CoGe2RhSr (No. 119); DFT-r2SCAN; electrons per atom (filled shells, Co 3d) 8.0; band centre from the Fermi level (filled shells, Co 3d) -1.75 eV; electrons per atom (filled shells, Rh 4d) 8.4; band centre from the Fermi level (filled shells, Rh 4d) -3.11 eV; electrons per atom (filled shells, Ge 4s) 1.5; band centre from the Fermi level (filled shells, Ge 4s) -9.07 eV
AlHf2Ir3 (No. 194); DFT-r2SCAN; width of hyperbolic range 0.00 eV; mean interband ε2 from 800 to 2500 nm 38
EuF3 (europium(III) fluoride) (No. 164); DFT-r2SCAN; energy of formation -3.95 eV per atom [expt.: EuF3 (orthorhombic, Pnma): formation enthalpy = -1584.1 kJ/mol (298.15 K)]
BaCeO3 (Pnma); DFT-HSE06; computed band gap 4.13 eV [expt.: optical gap = 3.1 eV (powder, onset of absorption edge, air-annealed, optical transmission)]
CCoNaO7P (No. 4); r2SCAN+U; electrons per atom (filled shells, Co 3d) 6.9; band centre from the valence band top (filled shells, Co 3d) -3.43 eV; electrons per atom (filled shells, C 2p) 1.4; band centre from the valence band top (filled shells, C 2p) -5.39 eV; electrons per atom (filled shells, P 3p) 1.0; band centre from the valence band top (filled shells, P 3p) -5.14 eV
InSe3Si (No. 162); r2SCAN+rVV10; electron density of states mass 0.15 m_e; effective density of conduction states at 300 K 1.5e+18 per cm³; distance to the next conduction band 0.58 eV; hole mass 0.90 m_e; hole density of states mass 3.7 m_e; effective density of valence states at 300 K 1.8e+20 per cm³
AlHo (No. 57); DFT-r2SCAN; interband ε2 (3 eV) 12; interband ε2 (5 eV) 8.0
Cl5InK4 (No. 12); r2SCAN+rVV10; elastic constant (C11) 29.8 GPa; elastic constant (C12) 20.8 GPa; elastic constant (C13) 14.6 GPa; elastic constant (C22) 33.4 GPa; elastic constant (C23) 9.6 GPa; elastic constant (C33) 40.7 GPa